[LAK on r²SCAN geometries] amorphous InGaZnO4 (cooled at 3 K/ps), Ga atom (bonded to 4 O; 2.10 Å from the defect) at an O vacancy holding one H (charge +1; as H on metal; the missing O was bonded to 1 In, 1 Ga and 1 Zn; nearest metals In at 1.7 Å, Ga at 2.1 Å, Zn at 2.2 Å, Zn at 2.8 Å and Ga at 3.0 Å) (remark: such values missed their lab check; a learned potential made the glass): nuclear quadrupole coupling constant C_Q of ⁷¹Ga = -16.4 MHz